DFT results

## NiAg3In6 (P3m1, #156), point defect V_{In}^× (next to 5 Ag and 6 In), 30-site supercell, all Δμ = 0 relative to the elemental phases
WC results
remark: doubtful: it includes the strain energy of another functional's geometry
formation energy E_f: 0.8 eV

## B2 IrAl (Pm-3m, #221), point defect Cr_{Al}, 1 in every 16 substituted
DFT (r2SCAN) results
N(E) within ~0.4 eV of E_F: 0.259 states/eV per atom
spin polarization ratio near the Fermi energy: 37.06 %
net spin magnetic moment per cell: 4.255 μ_B
maximum local spin moment: 3.252 μ_B

## Pb3CdSn2Te6 (Pm), neutral Te vacancy (next to 3 Pb and 3 Sn), 24-atom cell
DFT (PBEsol) results
mean outward displacement of first-shell atoms from the defect site: -0.135 angstrom
largest displacement magnitude among host-lattice atoms: 0.575 angstrom

## Ge7Sb (R3m, #160)
DFT (r2SCAN) results
remark: doubtful: the cell is unstable against strain in DFT
G_Hill: 21.67 GPa
isotropic Young's modulus in the Voigt–Reuss–Hill (VRH) scheme: 59.16 GPa
Poisson's ratio ν_H in the Hill approximation: 0.365
longitudinal acoustic velocity (polycrystalline average): 4.000 km/s
transverse sound velocity v_t of the polycrystalline aggregate: 1.846 km/s
θ_D from elastic constants: 226.0 K

## PdS (P-3m1, #164), point defect Cl_{S}, doped at 1 in 18, biaxially strained by +2% in the (0001) plane
DFT (PBEsol) results
length of lattice vector a: 3.658 angstrom
c lattice constant: 5.555 angstrom
mean distance between the dopant and its 6 nearest neighbours: 2.672 angstrom
change in average atomic volume: 0.361 %

## Sc3PTe (P-1, #2), point defect V_{Sc}^× (site 1 of 3), 30-site supercell, all Δμ = 0 relative to the elemental phases
DFT (PBEsol) results
formation energy E_f: 1.7 eV

## In2AlPSb2 (Cm, #8), point defect Ga_{Al} (next to 2 P and 2 Sb), 1 in every 6 substituted
DFT-LDA results
remark: doubtful: it includes the strain energy of another functional's geometry
ΔE_sub: 0.3 eV

## BaLa2O4 (Fd-3m, #227), point defect Hf_{La}, 1 in every 8 substituted
vdW-DF results
remark: doubtful: it includes the strain energy of another functional's geometry
ΔE_sub: 1.2 eV

## AuAg2SiSe4 (I-42m, #121), point defect Al_{Si}, 1 in every 4 substituted
r2SCAN+SOC results
N(E) within ~0.4 eV of E_F: 0.494 states/eV per atom

## FePtCu2 (P4mm, #99), (1 1 0) surface plane, 9.5 Å thick film
MACE-MPA-0 (machine-learned potential) results
surface formation energy: 1.7 J/m2

## beta-InSe, point defect Mn_{In}, 1 in every 16 substituted
rev-vdW-DF2 results
ΔE_sub: 1.2 eV

## Fe2NiGa (I4/mmm, #139), (1 0 0) surface plane, 3.5 Å thick film
LDA+SOC results
WF: 4.7 eV

## Pt2Sn3 (R-3c, #167), point defect Pb_{Sn}, 1 in every 18 substituted
PET-OMAD-S (machine-learned potential) results
ΔE_sub: 0.6 eV

## BaV2O6 (C222), Ge substituting for V (site 1 of 2), 1 in 6
DFT (PBEsol) results
computed maximum gap around the Fermi energy: 2.518 eV
computed occupied-unoccupied gap: 0.136 eV

## Mg5CuNi2O8 (P4/mmm, #123), point defect V_{O}^× (next to 2 Cu and 4 Mg), 32-atom host supercell
DFT (r2SCAN) results
mean outward displacement of first-shell atoms from the defect site: 0.036 angstrom
largest displacement magnitude among host-lattice atoms: 0.126 angstrom

## HfSHBr, In substituting for Hf in a sheet, 1 in 9
DFT (PBEsol) results
ΔE_sub: 4.9 eV

## SrCuSi3 (I4mm, #107), point defect V_{Sr}^×, 25-atom host supercell
DFT (r2SCAN) results
mean outward displacement of first-shell atoms from the defect site: -0.040 angstrom
largest displacement magnitude among host-lattice atoms: 0.092 angstrom

## LaMn3Ge2 (P6_3/mmc, #194), point defect Cu_{Mn} (7-fold site), with 4.17% copper
DFT (PBEsol) results
remark: doubtful: the cells may differ in a second way, such as a distortion that only some of them made, so their differences needn't come from the stated change
N(E) within ~0.4 eV of E_F: 0.834 states/eV per atom
spin polarization ratio near the Fermi energy: -0.06 %
net spin magnetic moment per cell: 29.57 μ_B
maximum local spin moment: 2.554 μ_B

## Sr2CoO2Br2 (I4/mmm, #139)
r2SCAN+D3(BJ) results
N(E) within ~0.4 eV of E_F: 0.098 states/eV per atom
spin polarization ratio near the Fermi energy: -42.52 %
maximum local spin moment: 2.417 μ_B

## ordered PtSe0.25S0.75 (Pm-3m, #221)
BEEF-vdW results
bulk modulus K: 128 GPa

## NiAl2 (I4/mmm, #139), point defect Zn_{Al} (10-fold site), 1 in every 20 substituted
DFT (PBEsol) results
N(E) within ~0.4 eV of E_F: 0.399 states/eV per atom

## CaHfS3 (Pnma, #62), (1 0 0) surface plane, 7.0 Å thick film
DFT (r2SCAN) results
surface formation energy: 0.7 J/m2

## ordered Sn0.25Ge0.5Si0.25O2 (P2/m, #10)
MACE-MPA-0+D3(BJ) (machine-learned potential) results
E_f: -2.1 eV per atom

## Au2CuAgIn4Te8 (Amm2, #38)
r2SCAN+D3(BJ) results
remark: doubtful: it includes the strain energy of another functional's geometry
E_f: -0.3 eV per atom

## NbIrCu4 (F-43m, #216), point defect Pd_{Cu}, 1 in every 16 substituted
hybrid DFT (HSE06) results
remark: doubtful: it includes the strain energy of another functional's geometry
ΔE_sub: 0.2 eV

## 3R-Lu2CCl2, 2D slab, 2L
PBEsol+D3(BJ) results
electron affinity: 4.9 eV

## Mg9AgIn2 (P4/mmm), neutral Ag-on-In antisite, 48-atom cell
mBEEF results
N(E) within ~0.4 eV of E_F: 0.401 states/eV per atom

## VSe2 (C2/m)
MACE-MPA-0 (machine-learned potential) results
remark: doubtful: it includes the strain energy of another functional's geometry
E_f: -0.7 eV per atom

## W2SSe3 (Imm2)
rVV10 results
computed maximum gap around the Fermi energy: 0.920 eV
computed occupied-unoccupied gap: 0.920 eV

## Bi2Te2Se (P21/m), (001) surface, 11.9 Å film
HISS results
electron affinity: 3.9 eV

## La3Ag2Zn (P4/mmm, #123), (1 1 0) surface plane, 7.9 Å thick film
r2SCAN+SOC results
remark: doubtful: it includes the strain energy of another functional's geometry
surface formation energy: 0.9 J/m2

## Mg8Bi (I4/mmm, #139), (1 0 1) surface plane, 12.1 Å thick film
optB86b-vdW results
WF: 3.6 eV